Simulation summary

HSE06 on r2SCAN geometries gives an O atom (bonded to 2 In and 1 Ga at 1.85 to 2.13 Å) in amorphous InGaZnO4 (defect-free, quenched sample 5) (remark: such values missed their lab check; a learned potential made the glass) an electric quadrupole coupling constant C_Q of the O-17 nucleus of 5.27 MHz.